[HSE] TiSe₂, two-dimensional crystal, 2L, θ = 180°, Se atop Se: E_vac − E_VBM = 6.49 eV
[PBE+D3] Bi₂Se₃, two-dimensional crystal: E_vac − E_VBM = 5.96 eV
[vdW-DF] WSSe, two-dimensional crystal (remark: doubtful): E_vac − E_VBM = 6.00 eV
[r2SCAN+D3(BJ)] GaSe, two-dimensional crystal, 180°-twisted bilayer with Se in the hollow position: E_vac − E_VBM = 5.71 eV
[PW91] SnBiSbTe₄, two-dimensional crystal, parallel-stacked bilayer, Te on top of Sb: E_vac − E_VBM = 4.91 eV
[rVV10] Bi₂Te₂S, two-dimensional crystal, bilayer, 0° twist, Te atop Te: E_vac − E_VBM = 5.37 eV
[LDA] MoTe₂, two-dimensional crystal, 2L, θ = 180°, Te atop Te: E_vac − E_VBM = 5.09 eV
[PBE+D3(BJ)] WSe₂, two-dimensional crystal: E_vac − E_VBM = 5.07 eV
[PBE+D3(BJ)] PtO₂, two-dimensional crystal, two stacked monolayers, same orientation, oxygen above deeper-lying oxygen: E_vac − E_VBM = 6.96 eV
[LDA] WSeTe, two-dimensional crystal, bilayer, 180° twist, Te on top of Se (remark: doubtful): E_vac − E_VBM = 5.53 eV
[revPBE+D3(BJ)] BiSbS₃, two-dimensional crystal, 2L, θ = 180°, S atop S (remark: doubtful): E_vac − E_VBM = 5.97 eV
[PBE+D3(BJ)] Sb₂Se₃, two-dimensional crystal, two stacked monolayers, same orientation, selenium above deeper-lying selenium: E_vac − E_VBM = 5.17 eV